Simulation summary

PBE predicts that a (111) surface slab of Ag3 In1 (thickness ~10 Å, Au replacing the outermost In atoms) has a work function Φ of 4.63 eV.

RPBE predicts that the (110) surface of tetragonal Cd1 Mn2 Si1 [P4/mmm, tetragonal] (slab thickness = 5.8 Å) has a work function Φ of 3.92 eV.